Calculations on polar orthorhombic Hf0.5Zr0.5O2 (Pca2₁) with N on 6.25% of anion sites, charge-compensated by vacancies on 3.12% of O sites (fully relaxed (zero stress), one Hf16Zr16O58N4 SQS realization, single ferroelectric domain, Voigt axes 1 ∥ long lattice vector and 3 ∥ P counted from fluorite) with LDA (remark: not checked against measurements; the polar phase is strongly distorted) yield an elastic modulus C11 of 291 GPa, an elastic modulus C22 of 438 GPa, an elastic modulus C33 of 404 GPa, an elastic modulus C23 of 148 GPa, an elastic modulus C13 of 79 GPa and an elastic modulus C12 of 151 GPa.
Calculations on an isolated Ta adatom at the A-type step (square microfacet) of Ru(0001) with r²SCAN+rVV10 (remark: this method missed its lab check on barriers; the slab's magnetism may be an artefact) yield a diffusion barrier for hops on the terrace above the step of 0.502 eV, an edge-diffusion activation barrier at the lower step edge (hop mechanism) of 0.966 eV, a step-edge crossing barrier for a downward hop, referenced to the adatom at the upper edge of 1.190 eV, an additional step-edge barrier for hopping down, taken as descent saddle energy minus terrace saddle energy of 1.091 eV, a step-descent barrier by exchange, from the upper step edge of 0.268 eV and an ESB for descent by exchange (descent transition state relative to terrace transition state) of 0.168 eV.